Computed values

| Compound | System | Functional | Remark | Result |
|---|---|---|---|---|
| H atom transfer from adsorbed COOH to the Si-terminated (112) surface of tetragonal WSi₂, leaving CO₂* | - | rev-vdW-DF2 | not checked against measurements | reaction energy (each species adsorbed separately) -0.87 eV |
| CH₂OH* dissociation to HCHO* + H* at the (111) surface of rhodium | - | optB88-vdW//rev-vdW-DF2 | not checked against measurements | reaction energy (each species adsorbed separately) -0.18 eV |
| surface reaction RhF₄* → RhF₃* + F* on the Si-terminated MnP-type RhSi(011) surface (axes b < a < c) | - | RPBE//rev-vdW-DF2 | this method puts whole depositions too far uphill | reaction energy (each species adsorbed separately) -1.53 eV |
| reaction Ru(CH2CHCHCH2)(PhEt)* + O* → Ru(CH2CHCHCH)(PhEt)* + OH* on Ru(10-15) | PhEt: ethylbenzene | RPBE//rev-vdW-DF2 | this method puts whole depositions too far uphill | reaction energy (each species adsorbed separately) -0.87 eV |
| bare ZrN(100) | etch step Cl2(g) → 2 Cl (each on 1 Zr) (Cl2 breaking its Cl-Cl bond), 1.36 nm² cell | r2SCAN+rVV10 | not checked against measurements; its electronic state is in doubt | reaction energy (from the separated reactants to the product) -7.09 eV |
| hydrogenated amorphous silicon carbonitride (SiCN:H) with 39% H (modelled as Si36N22C28H54) | reaction Si-C + H2O → Si-OH + H-C of one molecule with one Si-C bond, at one 1.92 Å bond picked for a low transition state, with the attacked Si bonded to 2 N and 2 C, and the leaving C to 1 H and 3 Si at angles of 93°, 102° and 146° to the bond | r2SCAN+rVV10 | this method missed its lab check on reaction energies; the glass is a bond-switching model | reaction energy (from the free gas and the empty glass, negative if favourable) -1.08 eV |
| Cu(111) (clean surface) | reaction Hf(NMe2)4 → Hf(NMe2)3* + NMe2* (Hf(NMe2)4 = tetrakis(dimethylamido)hafnium) at a full inhibitor layer of pivalic acid (bound by tBuCOOH → C5H9O2* + ½ H2; 3.4 per nm²), surface cell area 1.48 nm² | rev-vdW-DF2//r2SCAN+rVV10 | not checked against measurements; the inhibitors move aside, over an unknown barrier | reaction energy (from the separated reactants to the adsorbed products) 1.94 eV |
| cleavage of a bond to H in SiH₃OCH(CH₂N(CH₃)₂)(CH₃)* forming SiH₂OCH(CH₂N(CH₃)₂)(CH₃)* and H* on δ-Ni₂Si(100) with Ni termination (lattice constants b < a < c) | - | r2SCAN+rVV10//rev-vdW-DF2 | not checked against measurements | reaction energy (each species adsorbed separately) -0.07 eV |
| amorphous Ta2O5 with 4.7 OH per nm² | reaction O-H* + O-Hf(NMe2)3* → (O)2Hf(NMe2)2* + HNMe2 (later ligand exchange; following O-H* + Hf(NMe2)4 → O-Hf(NMe2)3* + HNMe2; the grafted Hf is bonded to one O and one OH of the surface), 1.27 nm² cell | HSE06-D3(BJ)//r2SCAN+rVV10 | not checked against measurements; one patch of a glass that a learned potential made; the initial surface has a lower form | reaction energy (to the separated products) 0.74 eV; reaction energy (to the separated products, at the best site found) -0.17 eV; reaction energy (to the adsorbed products, before desorption) -1.09 eV |
| the reaction Ti(N(CH3)2)4* → Ti(N(CH3)2)3* + N(CH3)2* on Al-terminated Al3Ti(110) | - | RPBE//rev-vdW-DF2 | this method puts whole depositions too far uphill | reaction energy (each species adsorbed separately) -1.47 eV |
| a-InGaZnO₄ with an OH site density of 6.9 sites/nm² | reaction MoO2Cl2 → MoO2Cl* + Cl* at a full inhibitor layer of butanethiol (bound by BuSH + OH* → C4H9S* + H2O; 5.2 per nm²), surface cell area 1.16 nm² | rev-vdW-DF2//r2SCAN+rVV10 | not checked against measurements; one patch of a glass that a learned potential made; the slab has a lower form | reaction energy (from the separated reactants to the adsorbed products) 0.28 eV |
| formation of CH₂NH* and an adsorbed hydrogen atom from CH₂NH₂* on silicon-terminated C49-type TiSi₂(021) (Miller indices for a < c < b) | - | optB88-vdW//rev-vdW-DF2 | not checked against measurements; the surface itself rearranges | reaction energy (each species adsorbed separately) 0.05 eV |